Simulation summary

Task: estimate the GGA-PBEsol result for CdZnPb2Bi4 (I-4).
Answer: K_0 36 GPa